| crystal | space group | functional | result |
|---|---|---|---|
| Ba2RuPdGa6 | R-3m | DFT-r2SCAN | EFG Vzz (Ba) -7.91 ×10²¹ V/m²; (Vxx − Vyy)/Vzz at the Ba site 0.00; absolute value of eQV_zz/h at the barium nucleus 45.1 MHz; position of the highest-frequency peak in the barium NQR spectrum 22.6 MHz; EFG Vzz (Ru) -0.03 ×10²¹ V/m²; EFG Vzz (Pd) 3.84 ×10²¹ V/m² |
| Ni15VGe4 | P4/mmm | DFT-r2SCAN | bare intraband plasma frequency ħω_p 1.84 eV; lowest bare plasma energy over all polarisations 1.34 eV; lowest-energy plasmon 17.90 eV; −Re(ε)/Im(ε) at a wavelength of 633 nm 0.47; solar-weighted absorptance of an optically thick sample 34 %; luminous transmittance of a 10 nm thick film 17 % |
| AlCo9V2 | P4/mmm | DFT-r2SCAN | resistivity × MFP, worst axis 22.7 ×10⁻¹⁶ Ω m²; transport spin polarization Pt -42 % |
| HoKSiS4 | P2_1 | DFT-r2SCAN | average Bader charge of K 0.86 e; average Bader charge of Ho 2.00 e; average Bader charge of Si 2.72 e; average Bader charge of S -1.39 e |
| VCuSn4 | P4/mcc | DFT-r2SCAN | average Bader charge of V 0.58 e; average Bader charge of Cu -0.16 e; average Bader charge of Sn -0.11 e |
| AuPd6Co | P4/mmm | DFT-r2SCAN | average interband contribution to Im(ε) in the 800–2500 nm range 43 |
| In5Cu2Ba | Immm | DFT-r2SCAN | avg. Bader vol. (Ba) 28.4 Å^3; avg. Bader vol. (Cu) 18.1 Å^3; avg. Bader vol. (In) 25.1 Å^3 |
| MnCaNa2Cl6 | R3 | r2SCAN+U+rVV10 | μ_0M_s 0.24 T |